Calculated properties

compound  symmetry  theory  result
vanadium iron aluminum carbide (VFeAlC)  P-3m1  r2SCAN meta-GGA  atomic volume 11.2 Å^3/atom
Fe2Rh3Zn  P4/mmm  r2SCAN meta-GGA  m(Fe) 3.46 μB